With DFT (r2SCAN), we obtain for Gd6OsO12 (space group R-3) (remark: may be too low, without LO-TO splitting) a phonon cut-off frequency ν_max of 730 cm-1.
Calculations on AgAlTeS (space group Cc) with r2SCAN+rVV10 yield a phonon cut-off frequency ν_max of 466 cm-1, an ωLO,max at Γ of 466 cm-1, a mean phonon frequency of 185 cm-1, a first-moment Debye temperature of 356 K, a widest phononic band gap of 44 cm-1 and an E_ZPE of 34.5 meV/atom.
With DFT (r2SCAN), we obtain for Cu2ZnSiSe3S (space group Cm) a phonon cut-off frequency ν_max of 475 cm-1, an ωLO,max at Γ of 475 cm-1, a mean phonon frequency of 189 cm-1, a first-moment Debye temperature of 362 K, a widest phononic band gap of 85 cm-1 and an E_ZPE of 35.1 meV/atom.
Calculations on ZrV2Se4 (space group Cm) with DFT (r2SCAN) yield a phonon cut-off frequency ν_max of 286 cm-1, an ωLO,max at Γ of 281 cm-1, a mean phonon frequency of 168 cm-1, a first-moment Debye temperature of 322 K, a widest phononic band gap of 0 cm-1 and an E_ZPE of 31.2 meV/atom.
Calculations on LiUO2(AsO4)·4H2O (space group P4/n) with r2SCAN+rVV10 yield a phonon cut-off frequency ν_max of 3541 cm-1, a mean phonon frequency of 881 cm-1, a first-moment Debye temperature of 1691 K, a widest phononic band gap of 1668 cm-1, an E_ZPE of 163.9 meV/atom and a specific heat at constant volume at 298 K of 0.616 J/(g K).
Calculations on SrGe7P12 (space group R-3) with DFT (r2SCAN) yield a phonon cut-off frequency ν_max of 444 cm-1, a mean phonon frequency of 242 cm-1, a first-moment Debye temperature of 465 K, a widest phononic band gap of 33 cm-1, an E_ZPE of 45.0 meV/atom and a specific heat at constant volume at 298 K of 0.451 J/(g K).
Calculations on Cd7ZnTe8 (space group F-43m) with r2SCAN+rVV10 yield a phonon cut-off frequency ν_max of 174 cm-1, an ωLO,max at Γ of 174 cm-1, a mean phonon frequency of 104 cm-1, a first-moment Debye temperature of 200 K, a widest phononic band gap of 7 cm-1 and an E_ZPE of 19.3 meV/atom.
Calculations on Rb5Au3O2 (space group Pbam) with r2SCAN+rVV10 yield a phonon cut-off frequency ν_max of 570 cm-1, a mean phonon frequency of 123 cm-1, a first-moment Debye temperature of 236 K, a widest phononic band gap of 211 cm-1, an E_ZPE of 22.9 meV/atom and a specific heat at constant volume at 298 K of 0.225 J/(g K).
With DFT (r2SCAN), we obtain for RbUO3Cl (space group P21/m) a phonon cut-off frequency ν_max of 909 cm-1, an ωLO,max at Γ of 909 cm-1, a mean phonon frequency of 258 cm-1, a first-moment Debye temperature of 495 K, a widest phononic band gap of 163 cm-1 and an E_ZPE of 48.0 meV/atom.
With r2SCAN+U, we obtain for Mn2AsO6 (space group P321) (remark: has imaginary modes; may be too low, without LO-TO splitting) a phonon cut-off frequency ν_max of 727 cm-1.
With DFT (r2SCAN), we obtain for Hg2Mo2O7 (space group P-1) a phonon cut-off frequency ν_max of 977 cm-1, a mean phonon frequency of 343 cm-1, a first-moment Debye temperature of 658 K, a widest phononic band gap of 37 cm-1, an E_ZPE of 63.7 meV/atom and a specific heat at constant volume at 298 K of 0.300 J/(g K).
With DFT (r2SCAN), we obtain for LaRuSi2 (space group P21/m) a phonon cut-off frequency ν_max of 434 cm-1, a mean phonon frequency of 218 cm-1, a first-moment Debye temperature of 419 K, a widest phononic band gap of 0 cm-1, an E_ZPE of 40.6 meV/atom and a specific heat at constant volume at 298 K of 0.303 J/(g K).
With DFT (r2SCAN), we obtain for hexagonal perovskite Ba3DyRu2O9 a phonon cut-off frequency ν_max of 797 cm-1, a mean phonon frequency of 293 cm-1, a first-moment Debye temperature of 562 K, a widest phononic band gap of 55 cm-1, an E_ZPE of 54.5 meV/atom and a specific heat at constant volume at 298 K of 0.333 J/(g K).
Calculations on Ni2FeSbO6 (space group R3) with r2SCAN+U yield a phonon cut-off frequency ν_max of 706 cm-1, an ωLO,max at Γ of 701 cm-1, a mean phonon frequency of 371 cm-1, a first-moment Debye temperature of 713 K, a widest phononic band gap of 30 cm-1 and an E_ZPE of 69.1 meV/atom.
With r2SCAN+rVV10, we obtain for CaLa2Se4 (space group I-42d) a phonon cut-off frequency ν_max of 230 cm-1, an ωLO,max at Γ of 230 cm-1, a mean phonon frequency of 127 cm-1, a first-moment Debye temperature of 244 K, a widest phononic band gap of 0 cm-1 and an E_ZPE of 23.7 meV/atom.
Calculations on K2WO4 (space group C2/m) with DFT (r2SCAN) yield a phonon cut-off frequency ν_max of 943 cm-1.
Calculations on FeTi3S6 (space group P-31c) with DFT (r2SCAN) (remark: may be too low, without LO-TO splitting) yield a phonon cut-off frequency ν_max of 375 cm-1.
With DFT (r2SCAN), we obtain for Cu3ScO6 (space group Cmmm) (remark: may be too low, without LO-TO splitting) a phonon cut-off frequency ν_max of 739 cm-1.
Calculations on Ag6PtF12 (space group R-3) with DFT (r2SCAN) (remark: may be too low, without LO-TO splitting) yield a phonon cut-off frequency ν_max of 553 cm-1.
With r2SCAN+rVV10, we obtain for Mn(C4H4N2)2(SeCN)2 (space group C2/m) a phonon cut-off frequency ν_max of 3194 cm-1, a mean phonon frequency of 961 cm-1, a first-moment Debye temperature of 1843 K, a widest phononic band gap of 1075 cm-1, an E_ZPE of 178.7 meV/atom and a specific heat at constant volume at 298 K of 0.725 J/(g K).
Calculations on BaMgAs2 (space group Fmm2) with r2SCAN+rVV10 (remark: has imaginary modes; may be too low, without LO-TO splitting) yield a phonon cut-off frequency ν_max of 372 cm-1.
With DFT (r2SCAN), we obtain for MgAu2F8 (space group P2_1/c) a phonon cut-off frequency ν_max of 660 cm-1, an ωLO,max at Γ of 660 cm-1, a mean phonon frequency of 290 cm-1, a first-moment Debye temperature of 555 K, a widest phononic band gap of 114 cm-1 and an E_ZPE of 53.8 meV/atom.
With DFT (r2SCAN), we obtain for DyPdPb (space group P-62m) a phonon cut-off frequency ν_max of 163 cm-1, a mean phonon frequency of 94 cm-1, a first-moment Debye temperature of 181 K, a widest phononic band gap of 0 cm-1, an E_ZPE of 17.5 meV/atom and a specific heat at constant volume at 298 K of 0.154 J/(g K).
With DFT (r2SCAN), we obtain for Ti2Nb2C3 (space group C2/m) a phonon cut-off frequency ν_max of 692 cm-1, a mean phonon frequency of 398 cm-1, a first-moment Debye temperature of 764 K, a widest phononic band gap of 135 cm-1, an E_ZPE of 74.1 meV/atom and a specific heat at constant volume at 298 K of 0.400 J/(g K).
With DFT (r2SCAN), we obtain for Ag2TiTeO6 (space group R3) a phonon cut-off frequency ν_max of 692 cm-1, an ωLO,max at Γ of 688 cm-1, a mean phonon frequency of 332 cm-1, a first-moment Debye temperature of 637 K, a widest phononic band gap of 43 cm-1 and an E_ZPE of 61.7 meV/atom.
Calculations on C12H2AgCl2N4 (space group P2/c) with r2SCAN+rVV10 yield a phonon cut-off frequency ν_max of 3192 cm-1, a mean phonon frequency of 763 cm-1, a first-moment Debye temperature of 1463 K, a widest phononic band gap of 934 cm-1, an E_ZPE of 141.9 meV/atom and a specific heat at constant volume at 298 K of 0.748 J/(g K).
With r2SCAN+U, we obtain for YVO3 (space group P63cm) a phonon cut-off frequency ν_max of 758 cm-1, a mean phonon frequency of 340 cm-1, a first-moment Debye temperature of 653 K, a widest phononic band gap of 0 cm-1, an E_ZPE of 63.3 meV/atom and a specific heat at constant volume at 298 K of 0.523 J/(g K).
With DFT (r2SCAN), we obtain for Mg2GeS4 (space group Pnma) a phonon cut-off frequency ν_max of 452 cm-1, an ωLO,max at Γ of 452 cm-1, a mean phonon frequency of 236 cm-1, a first-moment Debye temperature of 453 K, a widest phononic band gap of 25 cm-1 and an E_ZPE of 43.9 meV/atom.
Calculations on SnB2O3F2 (space group P31m) with r2SCAN+rVV10 yield a phonon cut-off frequency ν_max of 1187 cm-1, an ωLO,max at Γ of 1187 cm-1, a mean phonon frequency of 536 cm-1, a first-moment Debye temperature of 1029 K, a widest phononic band gap of 50 cm-1 and an E_ZPE of 99.8 meV/atom.
Calculations on ordered ZnTe0.5Se0.5 (space group P3m1) with r2SCAN+rVV10 yield a phonon cut-off frequency ν_max of 239 cm-1, an ωLO,max at Γ of 239 cm-1, a mean phonon frequency of 140 cm-1, a first-moment Debye temperature of 268 K, a widest phononic band gap of 0 cm-1 and an E_ZPE of 26.0 meV/atom.
With r2SCAN+rVV10, we obtain for CaCl2-type CaBr2 a phonon cut-off frequency ν_max of 262 cm-1, an ωLO,max at Γ of 262 cm-1, a mean phonon frequency of 119 cm-1, a first-moment Debye temperature of 228 K, a widest phononic band gap of 16 cm-1 and an E_ZPE of 22.1 meV/atom.
Calculations on K2Ca3Si3O10 (space group C2/c) with DFT (r2SCAN) yield a phonon cut-off frequency ν_max of 1091 cm-1, an ωLO,max at Γ of 1091 cm-1, a mean phonon frequency of 407 cm-1, a first-moment Debye temperature of 781 K, a widest phononic band gap of 164 cm-1 and an E_ZPE of 75.8 meV/atom.